formula  case  functional  remark  result
(Zn, V) co-doped layered hexagonal AlN with 33.3% Zn and 16.7% V on the cation sites, layers held flat  zero external stress, random alloy modelled by one Al24Zn16V8N48 SQS  HSE06 on r2SCAN+rVV10 geometries  this method missed its lab check  computed bandgap (counting any defect levels) 1.21 eV
rutile TiO2 supercell (8 formula units) containing 1 oxygen vacancy and 2 Al substituting for Ti  lowest arrangement found, (101) film strained 50% of the way to the lattice of IrO2, space group P1  DD-PBE0 on r2SCAN+rVV10 geometries  not checked against measurements  computed bandgap 3.78 eV
P42/nmc tetragonal Hf0.5Zr0.5O2, Ca on 9.38% of cation sites, compensating O vacancies on 4.69% of O sites  zero external stress, random alloy modelled by one Zr15Hf14Ca3O61 SQS  DFT (LDA)  not checked against measurements; the tetragonal cell is distorted, and is tetragonal only on average; nearer to cubic than to tetragonal  computed bandgap (counting any defect levels) 3.70 eV
La,Ti-codoped m-Hf0.5Zr0.5O2 (P21/c), 6.25% La and 3.12% Ti per cation site, compensating V_O on 1.56% of O sites  zero external stress, random alloy modelled by one Zr15Hf14La2TiO63 SQS  DFT-r2SCAN  not checked against measurements  computed bandgap (counting any defect levels) 3.10 eV
polar orthorhombic ZrO2 whose cation sites are 3.12% La and 3.12% Y, with 1.56% of the O sites vacant to compensate  stress-free boundary conditions, one quasirandom Zr30LaYO63 simulation cell, whole-cell polarization switching that swaps polar and spacer layers  HSE06 on r2SCAN+rVV10 geometries  -  computed bandgap (at the transition state) 5.08 eV
wurtzite AlN with Zn on 12.5% of the cation sites and Ti on 12.5% of the cation sites  stress-free, one quasi-random Al36Zn6Ti6N48 cell  HSE06 on r2SCAN+rVV10 geometries  this method missed its lab check  computed bandgap (counting any defect levels) 2.38 eV
monoclinic (P21/c) Hf0.5Zr0.5O2 with Sr on 3.12% of the cation sites and compensating vacancies on 1.56% of the O sites  clamped to the polar phase's (001) plane at +1% biaxial strain, in its own lowest orientation, one quasi-random Zr16Hf15SrO63 cell  HSE06 on r2SCAN+rVV10 geometries  not checked against measurements  computed bandgap (counting any defect levels) 5.36 eV
rock salt Ga0.75Sc0.25N with La on 4.17% of the cation sites  stress-free, one quasi-random Ga34Sc12La2N48 cell  HSE06 on r2SCAN+rVV10 geometries  this method missed its lab check  computed bandgap (counting any defect levels) 2.78 eV
monoclinic HfO2 (P21/c) alloyed with Zr at 75% of the metal sites  zero external stress, random alloy modelled by one Zr24Hf8O64 SQS  DFT-r2SCAN  -  computed bandgap (counting any defect levels) 4.21 eV
wurtzite AlN with Ga on 8.33% of the cation sites and Y on 8.33% of the cation sites  stress-free, one quasi-random Al40Ga4Y4N48 cell  DFT-HSE06  this method missed its lab check  computed bandgap (counting any defect levels) 4.70 eV
polar orthorhombic HfO2 (space group 29) with cation-site Ca at 3.12% and compensating O vacancies on 1.56% of the O sublattice  Hf31CaO63 SQS (one configuration), (001) film strained biaxially by +3%, collective polarization reversal, anions crossing the cation planes, Pbcm-mediated  HSE06 on r2SCAN+rVV10 geometries  -  computed bandgap (at the transition state) 4.48 eV
polar Pca2₁ Hf0.5Zr0.5O2 with cation-site fractions of 12.5% Y and 12.5% Ta  zero external stress, random alloy modelled by one Hf12Zr12Y4Ta4O64 SQS  DFT-r2SCAN  not checked against measurements  computed bandgap (counting any defect levels) 4.09 eV